Relaxed structures from a DFT study of interstitial H near the interface of monoclinic ZrO2(001) on amorphous SiO2

They can include metastable forms and reference structures, such as a clean host or a free molecule. Learned potentials proposed many of the starting structures, and made any amorphous part.

A periodic cell (HO178Si39Zr50, charge -1), relaxed in r2SCAN:
268
Lattice="11.5549 0 0 0.1303 11.6515 0 0 0 26.6745" pbc="T T T"
O 0.554 4.13 0.047
O 10.589 1.872 0.094
O 2.91 8.713 0.103
O 8.026 8.967 0.143
O 3.466 11.417 0.061
O 1.176 6.82 0.206
O 6.16 4.186 0.289
O 2.785 2.292 0.495
O 0.602 9.398 0.485
O 7.503 0.301 0.607
O 9.773 5.34 0.598
Zr 5.734 11.508 0.64
O 5.488 7.057 0.805
Zr 3.552 6.822 0.991
Zr 10.087 9.095 0.981
Zr 0.793 2.267 1.227
Zr 7.791 4.559 1.186
Zr 9.19 0.816 1.387
Zr 4.742 3.209 1.364
Zr 2.432 10.195 1.549
Zr 0.148 5.643 1.589
Zr 6.878 8.063 1.669
O 1.199 0.331 1.788
O 8.369 2.75 1.793
O 3.638 4.92 1.773
O 5.904 9.822 1.888
O 10.758 7.446 2.04
O 5.505 1.48 2.362
O 10.198 10.805 2.413
O 7.811 6.226 2.465
O 0.917 3.823 2.557
O 3.316 8.459 2.592
O 8.697 8.745 2.741
O 10.901 1.775 2.756
O 6.342 4.072 2.824
O 1.745 6.34 2.824
O 3.892 11.071 2.786
O 3.54 2.872 3.241
O 8.186 0.587 3.282
O 10.438 5.189 3.275
O 1.243 9.826 3.275
O 5.943 7.662 3.52
Zr 0.215 0.02 3.676
Zr 7.198 2.345 3.69
Zr 2.65 4.661 3.729
Zr 9.583 7.047 3.736
Zr 4.883 9.445 3.763
Zr 4.008 1.076 4.032
Zr 1.794 8.02 4.142
Zr 8.743 10.415 4.096
Zr 10.945 3.401 4.169
Zr 6.379 5.75 4.173
O 1.954 0.788 4.441
O 8.93 3.069 4.532
O 4.369 5.434 4.502
O 6.721 10.127 4.478
O 11.333 7.611 4.611
O 5.902 1.349 5.048
O 1.308 3.676 5.132
O 8.281 5.991 5.142
O 10.625 10.655 5.068
O 3.673 8.329 5.188
O 11.247 1.49 5.374
O 6.663 3.823 5.413
O 2.094 6.131 5.449
O 9.04 8.463 5.408
O 4.424 10.822 5.373
O 3.616 2.091 5.928
O 1.373 9.079 5.94
O 8.347 11.431 5.942
O 10.576 4.437 5.998
O 6.006 6.661 6.085
Zr 1.605 1.755 6.328
Zr 6.34 11.06 6.328
Zr 8.547 4.096 6.388
Zr 3.965 6.413 6.419
Zr 10.945 8.692 6.387
Zr 9.98 0.428 6.735
Zr 5.358 2.779 6.737
Zr 0.779 5.111 6.818
Zr 7.764 7.412 6.814
Zr 3.136 9.741 6.773
O 6.784 9.207 7.136
O 2.176 11.552 7.09
O 9.064 2.274 7.188
O 4.417 4.582 7.19
O 11.427 6.923 7.291
O 6.249 1.073 7.689
O 10.96 10.377 7.684
O 1.656 3.395 7.757
O 8.637 5.714 7.814
O 4.031 8.035 7.809
O 0.108 1.298 8.005
O 7.081 3.657 8.044
O 4.832 10.609 7.97
O 2.475 5.966 8.09
O 9.438 8.26 8.081
O 8.871 0.087 8.549
O 2.007 9.374 8.543
O 4.294 2.453 8.578
O 11.226 4.748 8.678
O 6.709 7.094 8.737
Zr 1.102 11.21 8.942
Zr 7.979 1.898 8.962
Zr 3.346 4.247 9.034
Zr 5.715 8.888 8.993
Zr 10.313 6.579 9.137
Zr 4.733 0.611 9.324
Zr 0.153 2.925 9.427
Zr 9.461 9.927 9.392
Zr 7.157 5.258 9.486
Zr 2.513 7.624 9.5
O 2.727 0.246 9.728
O 7.462 9.609 9.77
O 5.144 4.919 9.934
O 9.713 2.435 9.96
O 0.537 7.161 9.984
O 6.628 0.854 10.301
O 11.34 10.216 10.26
O 2.024 3.203 10.365
O 9.02 5.431 10.47
O 4.447 7.804 10.451
O 0.466 0.998 10.622
O 7.398 3.321 10.604
O 5.184 10.312 10.557
O 2.861 5.639 10.693
O 9.773 7.987 10.792
O 4.346 1.64 11.127
O 2.121 8.941 11.158
O 9.033 11.082 11.174
O 11.328 3.908 11.328
Zr 2.326 1.216 11.611
O 6.751 6.179 11.61
Zr 9.278 3.664 11.682
Zr 4.746 5.961 11.711
Zr 7.122 10.558 11.652
Zr 0.112 8.343 11.778
Zr 10.686 0.003 11.915
Zr 6.17 2.222 11.855
Zr 3.881 9.539 11.957
Zr 1.564 4.633 12.097
O 7.596 8.847 12.428
O 3.057 11.234 12.408
Zr 8.479 7.107 12.474
O 5.025 3.86 12.583
O 1.48 6.946 12.614
O 11.028 9.927 12.766
O 9.69 1.668 12.935
O 2.558 2.911 12.938
O 7.252 0.697 12.953
O 7.657 3.105 13.138
O 4.014 7.786 13.085
O 5.525 10.612 13.107
O 0.703 0.626 13.235
O 9.433 4.988 13.185
O 10.575 7.132 13.249
O 3.301 5.454 13.342
Si 4.02 3.092 13.635
Si 2.721 6.944 13.649
O 4.761 1.571 13.696
Si 8.277 1.729 13.748
O 0.475 4.843 13.712
Si 10.678 5.65 14.016
Si 5.055 0.014 14.288
O 1.57 9.851 14.308
O 8.164 7.052 14.46
Si 0.859 11.345 14.548
O 3.966 10.966 15.046
O 3.945 3.577 15.127
O 2.264 7.434 15.125
O 10.908 11.109 15.148
O 8.177 1.677 15.37
O 6.13 0.214 15.461
O 10.514 5.475 15.608
Si 1.591 8.834 15.597
O 9.036 9.226 15.69
O 1.613 0.341 15.763
Si 8.31 7.763 15.895
O 11.601 8.72 16.036
Si 10.447 9.875 16.116
Si 6.87 1.344 16.337
Si 2.999 11.109 16.321
O 6.843 7.923 16.53
O 5.956 2.68 16.561
Si 4.566 3.542 16.61
O 2.476 9.614 16.721
O 4.732 5.092 17.001
O 9.135 6.972 17.066
Si 10.361 5.921 17.159
O 3.648 0.207 17.506
O 3.429 2.844 17.516
O 0.165 6.653 17.645
O 10.377 10.461 17.601
O 4.612 7.687 17.729
O 7.208 0.698 17.774
Si 6.116 8.314 17.912
O 6.333 9.91 18.039
Si 4.172 6.157 18.104
O 10.138 4.709 18.231
O 2.583 6.021 18.279
Si 3.171 1.503 18.372
O 1.628 1.215 18.697
Si 7.08 11.113 18.829
Si 1.158 6.461 18.904
Si 10.156 10.706 19.174
O 6.682 7.668 19.29
O 8.549 10.74 19.431
O 4.903 5.736 19.469
O 10.765 0.428 19.59
O 4.094 1.665 19.666
O 11.547 2.886 19.68
Si 10.815 4.323 19.703
O 1.366 7.854 19.682
Si 0.487 1.389 19.842
O 0.495 5.383 19.899
O 10.883 9.524 20.011
O 6.061 11.462 20.03
Si 6.181 6.413 20.199
O 7.332 5.346 20.4
O 1.887 10.241 20.538
Si 0.774 9.044 20.569
Si 4.918 0.829 20.775
O 9.772 4.207 20.902
H 9.336 6.436 21.012
O 1.223 1.018 21.266
Si 8.575 5.217 21.515
O 3.738 0.058 21.637
O 5.89 1.83 21.555
O 5.58 6.88 21.651
Si 2.268 11.367 21.661
O 5.217 4.255 22.136
O 0.603 8.603 22.122
O 7.8 3.757 22.285
Si 6.355 3.122 22.435
Si 5.093 5.758 22.713
O 8.341 6.114 22.979
O 1.783 10.727 23.102
O 3.572 5.915 23.205
Si 0.807 9.45 23.478
O 6.074 2.515 23.954
O 10.935 9.931 24.05
O 5.969 5.893 24.075
Si 7.417 6.569 24.184
O 10.201 0.715 24.396
O 1.672 4.801 24.411
O 7.196 8.165 24.418
O 11.367 3.002 24.466
O 8.401 10.446 24.541
O 3.534 1.44 24.619
Si 3.21 5.219 24.623
O 1.386 8.49 24.648
O 10.721 5.499 24.847
Si 4.81 2.458 24.918
Si 9.914 10.862 24.861
O 4.085 3.897 25.006
Si 0.313 4.401 25.114
Si 11.189 1.628 25.247
Si 7.379 9.469 25.351
O 8.133 6.036 25.591
O 1.125 1.055 25.707
O 3.455 6.227 25.819
O 6.046 10.283 25.752
Si 9.732 6.233 25.887
Si 2.762 1.094 26.004
O 10.181 7.752 26.085
Si 1.413 8.298 26.244
O 5.227 1.842 26.394
O 10.057 10.872 26.485

A periodic cell (HO178Si39Zr50, charge -1), relaxed in r2SCAN:
268
Lattice="11.5549 0 0 0.1303 11.6515 0 0 0 26.6745" pbc="T T T"
O 0.569 4.118 0.049
O 10.616 1.846 0.099
O 2.92 8.708 0.086
O 8.037 8.913 0.104
O 3.497 11.416 0.062
O 1.198 6.811 0.2
O 6.23 4.191 0.304
O 2.819 2.292 0.494
O 9.767 5.35 0.538
O 0.618 9.386 0.49
O 7.527 0.268 0.608
Zr 5.756 11.487 0.652
O 5.491 7.067 0.777
Zr 3.559 6.819 0.988
Zr 10.103 9.081 0.977
Zr 0.819 2.251 1.234
Zr 7.848 4.525 1.228
Zr 9.214 0.788 1.393
Zr 4.785 3.209 1.378
Zr 2.447 10.179 1.545
Zr 0.16 5.633 1.584
Zr 6.886 8.046 1.664
O 1.223 0.319 1.786
O 8.4 2.713 1.81
O 3.674 4.917 1.772
O 5.93 9.812 1.892
O 10.763 7.425 2.03
O 5.521 1.462 2.363
O 10.217 10.783 2.409
O 7.818 6.214 2.462
O 0.929 3.812 2.555
O 3.325 8.442 2.583
O 8.706 8.729 2.733
O 10.921 1.755 2.757
O 6.364 4.042 2.835
O 1.752 6.322 2.818
O 3.908 11.052 2.789
O 3.558 2.861 3.234
O 10.422 5.161 3.24
O 8.198 0.559 3.283
O 1.258 9.813 3.272
O 5.94 7.64 3.505
Zr 0.228 0.004 3.683
Zr 7.213 2.314 3.71
Zr 2.661 4.646 3.732
Zr 9.589 7.031 3.736
Zr 4.893 9.429 3.771
Zr 4.014 1.062 4.036
Zr 1.8 8.006 4.145
Zr 8.75 10.392 4.104
Zr 10.955 3.386 4.171
Zr 6.383 5.735 4.18
O 1.964 0.774 4.441
O 8.941 3.047 4.535
O 4.376 5.412 4.508
O 6.728 10.099 4.488
O 11.338 7.592 4.606
O 5.907 1.332 5.051
O 1.316 3.666 5.128
O 8.285 5.98 5.132
O 10.632 10.644 5.067
O 3.676 8.319 5.184
O 11.256 1.478 5.376
O 6.672 3.808 5.418
O 2.102 6.121 5.448
O 9.048 8.451 5.409
O 4.432 10.809 5.381
O 3.621 2.082 5.925
O 1.377 9.066 5.937
O 8.35 11.418 5.94
O 10.58 4.435 5.983
O 6.008 6.657 6.078
Zr 1.61 1.741 6.338
Zr 6.343 11.044 6.342
Zr 8.551 4.083 6.394
Zr 3.967 6.402 6.428
Zr 10.95 8.68 6.397
Zr 9.982 0.416 6.742
Zr 5.358 2.77 6.745
Zr 0.781 5.101 6.823
Zr 7.764 7.405 6.819
Zr 3.137 9.729 6.783
O 2.181 11.541 7.095
O 9.064 2.26 7.188
O 4.422 4.575 7.195
O 6.794 9.204 7.153
O 11.432 6.915 7.294
O 6.245 1.061 7.693
O 10.959 10.364 7.683
O 1.655 3.382 7.753
O 8.631 5.707 7.796
O 4.029 8.024 7.81
O 0.108 1.283 8.007
O 7.081 3.643 8.041
O 4.83 10.594 7.986
O 2.473 5.954 8.095
O 9.437 8.248 8.093
O 2.001 9.362 8.547
O 8.861 0.069 8.551
O 4.29 2.445 8.579
O 11.224 4.736 8.665
O 6.703 7.087 8.731
Zr 7.97 1.884 8.967
Zr 3.345 4.242 9.048
Zr 5.712 8.88 9.015
Zr 1.096 11.198 8.954
Zr 10.308 6.564 9.147
Zr 4.722 0.604 9.338
Zr 0.152 2.917 9.43
Zr 9.444 9.916 9.411
Zr 7.149 5.25 9.482
Zr 2.506 7.615 9.516
O 2.718 0.236 9.738
O 7.45 9.594 9.803
O 9.709 2.416 9.947
O 5.137 4.917 9.935
O 0.53 7.141 10.002
O 6.618 0.848 10.31
O 11.324 10.215 10.261
O 2.021 3.201 10.365
O 9.015 5.397 10.421
O 4.441 7.805 10.451
O 0.459 0.992 10.63
O 7.386 3.309 10.595
O 5.178 10.312 10.589
O 2.858 5.641 10.705
O 9.764 7.963 10.817
O 4.331 1.641 11.127
O 2.111 8.927 11.171
O 9.019 11.065 11.197
O 11.322 3.899 11.316
Zr 2.314 1.22 11.627
O 6.751 6.178 11.604
Zr 9.265 3.644 11.662
Zr 4.742 5.961 11.724
Zr 7.102 10.557 11.697
Zr 0.098 8.313 11.808
Zr 6.154 2.22 11.862
Zr 10.81 11.644 11.925
Zr 3.866 9.542 11.978
Zr 1.546 4.64 12.114
O 3.036 11.235 12.419
Zr 8.461 7.106 12.513
O 7.563 8.849 12.467
O 5.017 3.881 12.572
O 1.475 6.934 12.643
O 11.038 9.913 12.767
O 9.678 1.674 12.924
O 2.551 2.923 12.941
O 7.244 0.7 12.967
O 7.646 3.11 13.125
O 9.401 5.008 13.112
O 4.017 7.771 13.077
O 0.685 0.628 13.247
O 5.483 10.633 13.174
O 10.564 7.121 13.296
O 3.293 5.45 13.362
Si 4.012 3.13 13.639
O 4.768 1.613 13.681
O 0.437 4.829 13.711
Si 2.723 6.945 13.676
Si 8.271 1.742 13.751
Si 10.624 5.609 14.025
Si 5.03 0.072 14.331
O 1.565 9.879 14.348
O 8.162 7.024 14.483
Si 0.82 11.354 14.57
O 3.942 3.589 15.134
O 2.297 7.482 15.136
O 3.912 11.149 15.136
O 10.857 11.101 15.128
O 8.178 1.724 15.371
O 6.118 0.291 15.487
O 10.333 5.3 15.571
Si 1.609 8.861 15.644
O 9.053 9.202 15.664
O 1.5 0.372 15.82
Si 8.38 7.726 15.923
O 11.625 8.759 16.113
Si 10.434 9.878 16.131
Si 6.869 1.429 16.348
Si 2.915 11.2 16.396
O 5.973 2.777 16.569
Si 4.574 3.645 16.615
O 6.928 7.866 16.591
O 2.493 9.666 16.75
O 4.704 5.205 16.953
Si 10.457 5.844 17.115
O 9.289 6.986 17.053
O 0.424 6.335 17.286
O 3.423 0.312 17.649
O 3.463 2.956 17.55
O 10.303 10.493 17.599
O 4.656 7.774 17.742
O 7.21 0.784 17.788
Si 6.159 8.364 17.908
O 6.402 9.963 17.962
Si 4.132 6.251 18.099
O 10.162 4.706 18.277
O 2.59 6.175 18.341
Si 3.064 1.69 18.446
O 1.5 1.665 18.804
Si 7.085 11.167 18.803
Si 0.979 6.529 18.872
Si 10.146 10.727 19.181
H 11.062 6.939 19.273
O 6.718 7.784 19.33
O 5.008 5.763 19.389
O 8.535 10.814 19.464
O 10.79 0.432 19.572
O 1.505 7.94 19.618
O 4.022 1.755 19.731
Si 10.884 4.458 19.751
O 0.8 5.116 19.767
Si 0.367 1.516 19.962
O 10.872 9.545 20.01
O 5.985 11.479 19.954
O 11.108 2.883 20.086
Si 6.203 6.497 20.159
O 7.444 5.5 20.395
Si 0.793 9.05 20.506
O 1.835 10.319 20.517
Si 4.852 0.818 20.741
O 9.898 4.903 20.988
O 1.174 1.067 21.329
O 3.697 0.065 21.636
O 5.879 1.764 21.55
Si 8.428 5.042 21.589
O 5.581 6.887 21.623
Si 2.216 11.399 21.663
O 5.292 4.249 22.075
O 0.626 8.603 22.078
O 7.822 3.621 22.189
Si 6.316 3.041 22.413
Si 5.118 5.749 22.669
O 8.382 6.194 22.77
O 1.762 10.733 23.106
O 3.621 5.872 23.207
Si 0.804 9.434 23.442
O 6.113 2.504 23.946
O 6.081 5.867 23.975
O 10.919 9.897 24.017
Si 7.488 6.626 24.058
O 7.237 8.203 24.313
O 10.236 0.696 24.392
O 1.746 4.701 24.417
O 11.356 2.997 24.474
O 8.407 10.47 24.542
O 3.579 1.446 24.631
Si 3.259 5.19 24.632
O 1.381 8.486 24.633
O 10.823 5.524 24.817
Si 9.935 10.845 24.849
Si 4.859 2.445 24.94
O 4.182 3.903 25.017
Si 0.361 4.379 25.111
Si 11.213 1.614 25.251
Si 7.395 9.467 25.328
O 8.245 6.058 25.391
O 1.159 1.062 25.701
O 6.057 10.259 25.749
O 3.474 6.221 25.807
Si 9.798 6.248 25.831
Si 2.792 1.092 26.008
O 10.24 7.763 26.061
Si 1.419 8.292 26.229
O 5.287 1.841 26.404
O 10.077 10.848 26.474

A periodic cell (HO178Si39Zr50, net moment 1 μB), relaxed in r2SCAN:
268
Lattice="11.5549 0 0 0.1303 11.6515 0 0 0 26.6745" pbc="T T T"
O 0.552 4.096 0.046
O 10.586 1.837 0.091
O 2.907 8.679 0.087
O 8.022 8.917 0.121
O 3.464 11.377 0.06
O 1.192 6.772 0.206
O 6.169 4.157 0.278
O 2.774 2.258 0.477
O 0.601 9.357 0.486
O 7.504 0.259 0.608
O 9.771 5.312 0.594
Zr 5.73 11.477 0.659
O 5.496 7.034 0.772
Zr 3.563 6.799 0.971
Zr 10.084 9.073 0.985
Zr 0.787 2.239 1.235
Zr 7.788 4.527 1.2
Zr 9.184 0.791 1.392
Zr 4.743 3.19 1.371
Zr 2.426 10.161 1.546
Zr 0.151 5.614 1.602
Zr 6.873 8.036 1.673
O 1.194 0.305 1.78
O 8.365 2.721 1.79
O 3.632 4.902 1.753
O 5.9 9.794 1.878
O 10.751 7.418 2.026
O 5.498 1.453 2.356
O 10.191 10.78 2.403
O 7.802 6.202 2.46
O 0.91 3.796 2.559
O 3.31 8.429 2.577
O 8.689 8.725 2.727
O 10.893 1.751 2.756
O 6.33 4.047 2.813
O 1.732 6.314 2.831
O 3.888 11.048 2.777
O 3.538 2.859 3.23
O 8.184 0.572 3.283
O 10.433 5.172 3.276
O 1.24 9.809 3.271
O 5.93 7.644 3.507
Zr 0.212 0.003 3.679
Zr 7.192 2.325 3.696
Zr 2.642 4.644 3.734
Zr 9.578 7.032 3.734
Zr 4.874 9.429 3.762
Zr 3.994 1.059 4.03
Zr 1.783 8.002 4.143
Zr 8.731 10.396 4.098
Zr 10.936 3.383 4.176
Zr 6.367 5.732 4.173
O 1.942 0.784 4.432
O 8.918 3.068 4.521
O 4.356 5.428 4.491
O 6.707 10.12 4.468
O 11.32 7.612 4.6
O 5.889 1.343 5.042
O 1.3 3.674 5.132
O 8.271 5.988 5.131
O 10.615 10.649 5.065
O 3.661 8.328 5.177
O 11.238 1.486 5.375
O 6.649 3.821 5.399
O 2.082 6.128 5.45
O 9.024 8.464 5.389
O 4.411 10.822 5.364
O 3.602 2.089 5.919
O 1.361 9.073 5.936
O 8.334 11.42 5.939
O 10.567 4.421 6.008
O 5.993 6.656 6.073
Zr 1.591 1.764 6.332
Zr 6.324 11.068 6.323
Zr 8.53 4.104 6.383
Zr 3.952 6.418 6.415
Zr 10.927 8.704 6.38
Zr 9.961 0.434 6.738
Zr 5.335 2.792 6.73
Zr 0.764 5.116 6.824
Zr 7.747 7.425 6.801
Zr 3.119 9.752 6.763
O 6.757 9.215 7.12
O 2.158 11.562 7.08
O 9.03 2.274 7.166
O 4.392 4.589 7.176
O 11.397 6.923 7.271
O 6.226 1.085 7.683
O 10.945 10.386 7.684
O 1.642 3.401 7.759
O 8.619 5.728 7.797
O 4.015 8.047 7.797
O 0.091 1.311 8.013
O 7.057 3.674 8.023
O 4.812 10.627 7.967
O 2.461 5.978 8.088
O 9.414 8.283 8.053
O 2.002 9.404 8.534
O 8.855 0.107 8.552
O 4.279 2.479 8.575
O 11.235 4.774 8.715
O 6.696 7.122 8.723
Zr 7.943 1.911 8.941
Zr 1.096 11.233 8.941
Zr 3.322 4.266 9.04
Zr 5.7 8.915 8.988
Zr 10.293 6.604 9.123
Zr 4.701 0.634 9.319
Zr 0.143 2.936 9.442
Zr 9.439 9.936 9.39
Zr 7.131 5.281 9.464
Zr 2.51 7.649 9.476
O 2.703 0.301 9.719
O 7.431 9.666 9.755
O 9.68 2.468 9.92
O 5.102 4.952 9.919
O 0.522 7.224 9.944
O 6.596 0.89 10.303
O 11.33 10.239 10.258
O 2.012 3.265 10.381
O 8.999 5.453 10.434
O 4.439 7.845 10.438
O 0.458 1.02 10.639
O 7.364 3.35 10.577
O 5.159 10.357 10.561
O 2.817 5.716 10.713
O 9.734 8.049 10.735
O 4.315 1.68 11.129
O 2.122 8.961 11.136
O 9.019 11.088 11.194
O 11.31 3.764 11.405
Zr 2.302 1.276 11.634
Zr 9.251 3.649 11.643
O 6.715 6.211 11.551
Zr 7.084 10.63 11.642
Zr 4.701 6.005 11.7
Zr 0.116 8.445 11.707
Zr 6.126 2.285 11.843
Zr 10.678 0.047 11.923
Zr 3.866 9.581 11.956
Zr 1.509 4.743 12.117
Zr 8.383 7.168 12.397
O 7.494 8.894 12.402
O 2.987 11.257 12.385
O 4.986 3.937 12.569
O 1.437 7.07 12.737
O 11.068 9.979 12.765
O 7.215 0.755 12.941
O 9.661 1.697 12.903
O 2.514 2.934 12.984
O 7.662 3.169 13.119
O 9.481 5.087 13.068
O 4.018 7.811 13.071
O 5.454 10.681 13.143
O 10.489 7.341 13.191
O 0.632 0.619 13.326
Si 10.912 5.782 13.318
O 3.262 5.494 13.355
Si 3.983 3.175 13.632
O 4.81 1.687 13.669
Si 8.258 1.776 13.721
Si 2.736 6.996 13.704
O 0.501 4.941 14.013
Si 5.03 0.137 14.286
O 8.008 6.995 14.355
O 1.589 9.844 14.389
Si 0.772 11.29 14.605
O 3.849 11.346 15.069
O 3.936 3.593 15.151
O 2.419 7.474 15.218
O 10.838 10.927 15.187
O 8.193 1.708 15.339
O 6.128 0.245 15.459
Si 1.748 8.87 15.701
Si 8.545 7.37 15.812
O 9.274 8.826 15.778
O 1.409 0.297 15.905
Si 10.531 9.714 16.23
Si 6.903 1.371 16.311
O 0.271 8.722 16.323
O 9.563 6.204 16.399
Si 2.933 11.263 16.381
O 6.008 2.716 16.549
Si 4.644 3.612 16.589
O 2.701 9.688 16.738
O 4.862 5.177 16.904
O 7.322 7.48 16.868
O 3.466 0.383 17.621
O 3.561 3.031 17.629
O 7.273 0.719 17.741
O 0.355 6.302 17.67
O 10.282 10.4 17.654
Si 10.305 6.102 17.843
O 4.922 7.703 17.79
O 6.707 9.819 17.942
Si 6.457 8.23 17.986
Si 4.424 6.177 18.099
O 2.855 6.103 18.432
Si 3.152 1.728 18.474
O 10.149 4.695 18.684
O 1.59 1.755 18.845
O 9.796 7.33 18.783
Si 7.197 11.126 18.783
Si 1.35 6.366 18.948
H 8.928 7.303 19.203
Si 10.21 10.766 19.212
O 5.277 5.644 19.371
O 10.889 0.486 19.497
O 6.914 7.717 19.481
O 8.618 10.9 19.547
O 1.297 7.819 19.635
O 4.098 1.718 19.768
O 6.015 11.395 19.858
Si 0.496 1.479 20.01
O 0.799 5.262 20.017
Si 10.964 4.41 20.084
O 10.933 9.637 20.115
O 11.317 2.867 20.34
Si 6.371 6.405 20.27
O 7.647 5.464 20.543
O 1.978 10.147 20.534
Si 0.801 9.014 20.57
Si 4.945 0.737 20.723
O 1.297 0.91 21.316
O 10.038 4.833 21.355
O 5.999 1.664 21.53
O 3.947 11.6 21.62
O 5.625 6.777 21.663
Si 2.346 11.256 21.672
Si 8.51 4.965 21.826
O 5.349 4.16 22.066
O 0.636 8.53 22.113
O 7.863 3.536 22.321
Si 6.348 2.938 22.446
Si 5.131 5.639 22.705
O 8.387 6.128 22.968
O 1.862 10.618 23.107
O 3.613 5.778 23.166
Si 0.833 9.38 23.474
O 6.056 2.407 23.954
O 6.046 5.765 24.038
O 10.965 9.912 24.013
Si 7.423 6.563 24.209
O 10.187 0.681 24.385
O 1.676 4.751 24.403
O 7.159 8.139 24.393
O 11.359 2.964 24.464
O 8.419 10.379 24.511
O 3.525 1.383 24.622
Si 3.213 5.159 24.621
O 1.37 8.41 24.648
O 10.724 5.46 24.837
Si 9.929 10.816 24.842
Si 4.792 2.388 24.94
O 4.107 3.844 24.977
Si 0.316 4.359 25.117
Si 11.181 1.585 25.247
Si 7.376 9.449 25.347
O 8.162 6.013 25.563
O 1.113 0.998 25.686
O 6.051 10.27 25.737
O 3.48 6.198 25.777
Si 9.761 6.21 25.895
Si 2.74 1.043 26.007
O 10.2 7.729 26.066
Si 1.407 8.254 26.248
O 5.231 1.808 26.404
O 10.063 10.827 26.463
